| crystal | symmetry | functional | remark | energy of mixing ΔE$_{mix}$ (reference states: CeO$_2$ and HfO$_2$, both in space group Fm-3m) [meV per atom] |
|---|---|---|---|---|
| cerium hafnium oxide CeHfO$_4$ | P4/mmm | r2SCAN meta-GGA | doubtful: the cell and its end members may not have kept one structure | 66.65 |